[r²SCAN] amorphous B18Fe71Zr11 alloy (remark: a learned potential made the glass): specific heat capacity in the harmonic approximation at 100 K = 0.227 J g⁻¹ K⁻¹, specific heat capacity in the harmonic approximation at 150 K = 0.316 J g⁻¹ K⁻¹, specific heat capacity in the harmonic approximation at 200 K = 0.369 J g⁻¹ K⁻¹, specific heat capacity in the harmonic approximation at 250 K = 0.402 J g⁻¹ K⁻¹, specific heat capacity in the harmonic approximation at room temperature = 0.422 J g⁻¹ K⁻¹, specific heat capacity in the harmonic approximation at 400 K = 0.446 J g⁻¹ K⁻¹